Si3Ge:Mg (P-4m2, [Mg] = 7.5×10²⁰ cm⁻³, 6.25% of Ge sites), ordered alloy, neutral dopants in a periodic supercell, undoped r2SCAN lattice parameters, without SOC / HSE06 on r2SCAN geometries (remark: not checked against measurements; unreliable, as the coarse k-mesh may polarize the carriers falsely; its carriers are neither clearly free nor bound) / minority-spin CBM minus majority-spin CBM: 0.012 eV